Calculated properties

1. WTiS2Te2 [P3m1]: PBE+D3(BJ) density 7.213 g/cm³, mean distance to the nearest neighbour 2.526 Å, lattice constant a 3.381 Å, lattice constant c 12.81 Å, mean distance from the Ti site to its 3 nearest neighbours 2.387 Å
2. Li2HfO3 (lithium hafnate) [C2/c]: HSE06@PBE calculated smallest direct gap 6.268 eV
3. Li2SO3 [Cc]: LDA shear modulus (Hill average) 32.92 GPa, Young's modulus (Hill average) 84.14 GPa, Poisson's ratio (Hill average) 0.278, longitudinal speed of sound in a polycrystal 6.418 km/s, transverse speed of sound in a polycrystal 3.559 km/s
4. ordered Hg0.25Zn0.75S0.5Se0.5 [Amm2], +2% biaxial strain in the (010) plane, other dimensions held: PBE0@PBE calculated smallest direct gap 2.365 eV